Computed values

[transition-state theory on r2SCAN+rVV10 (no better than guessing on published processes)] clean TiN(100) slab versus an a-Si3N4 slab with mixed termination (4.3 NH2 + 4.3 NH per nm²), initial uptake of tricarbonyl(trimethylenemethane)ruthenium after the inhibitor methanethiol (100 Pa; a layer with a one-molecule gap in each cell wherever it stays), under 10 Pa of precursor (remark: this method missed its lab check on sticking probabilities; first steps on ideal surfaces, not a film's selectivity; one patch of a glass that a learned potential made; the limits are for a further step that takes 1 s or no time; the slab has a lower form; this approach missed its lab check on selectivity; uptake on TiN(100) is rough): lower bound on log₁₀(r_TiN(100)/r_Si3N4) at 150 °C = -14.6, lower bound on log₁₀(r_TiN(100)/r_Si3N4) at 250 °C = -12.2, lower bound on log₁₀(r_TiN(100)/r_Si3N4) at 350 °C = -10.5, upper limit of the common logarithm of the ratio of the uptake rate on the (100) surface of TiN to that on Si3N4 at 150 °C = -10.6, upper limit of the common logarithm of the ratio of the uptake rate on the (100) surface of TiN to that on Si3N4 at 250 °C = -7.2, upper limit of the common logarithm of the ratio of the uptake rate on the (100) surface of TiN to that on Si3N4 at 350 °C = -6.4